Calculated properties

At the derived from AMSET without the carriers' screening of phonons (r²SCAN's bands fitted to HSE06's, with spin-orbit coupling), and from the phonons' Boltzmann equation (r²SCAN+rVV10) level, chalcopyrite BeGeP₂ shows a dimensionless figure of merit at 600 K, optimized over hole concentration, with the phonon thermal conductivity scaled from 300 K of 0.106.
According to derived from AMSET without the carriers' screening of phonons (r²SCAN's bands fitted to HSE06's, with spin-orbit coupling), and from the phonons' Boltzmann equation (r²SCAN), antiperovskite Sr₃BiN has a dimensionless figure of merit at 600 K, optimized over hole concentration, with the phonon thermal conductivity scaled from 300 K of 0.176.
According to derived from AMSET without the carriers' screening of phonons (r²SCAN's bands fitted to HSE06's, with spin-orbit coupling), and from the phonons' Boltzmann equation (r²SCAN+rVV10), LaCuTeS [P21/c] has a dimensionless figure of merit at 600 K, optimized over hole concentration, with the phonon thermal conductivity scaled from 300 K of 0.293.
According to derived from AMSET without the carriers' screening of phonons (r²SCAN's bands fitted to HSE06's, with spin-orbit coupling), and from the phonons' Boltzmann equation (r²SCAN), tetragonal CuBS₂ [I4̄2d, #122] has a dimensionless figure of merit at 600 K, optimized over hole concentration, with the phonon thermal conductivity scaled from 300 K of 0.243.
At the derived from AMSET without the carriers' screening of phonons (r²SCAN's bands fitted to HSE06's, with spin-orbit coupling), and from the phonons' Boltzmann equation (r²SCAN) level, chalcopyrite AgGaSe₂ shows a dimensionless figure of merit at 600 K, optimized over hole concentration, with the phonon thermal conductivity scaled from 300 K of 0.75.
At the derived from AMSET without the carriers' screening of phonons (r²SCAN's bands fitted to HSE06's, with spin-orbit coupling), and from the phonons' Boltzmann equation (r²SCAN) level, ScNbPd2Sn2 [R3m] shows a dimensionless figure of merit at 600 K, optimized over hole concentration, with the phonon thermal conductivity scaled from 300 K of 0.396.
At the derived from AMSET without the carriers' screening of phonons (r²SCAN's bands fitted to HSE06's, with spin-orbit coupling), and from the phonons' Boltzmann equation (r²SCAN+rVV10) level, LiGaSe2 [I-42d] shows a dimensionless figure of merit at 600 K, optimized over hole concentration, with the phonon thermal conductivity scaled from 300 K of 0.096.
According to derived from AMSET without the carriers' screening of phonons (r²SCAN's bands fitted to HSE06's, with spin-orbit coupling), and from the phonons' Boltzmann equation (r²SCAN), monoclinic CaBi₄O₉ [P2/c, #13] has a dimensionless figure of merit at 600 K, optimized over hole concentration, with the phonon thermal conductivity scaled from 300 K of 0.114.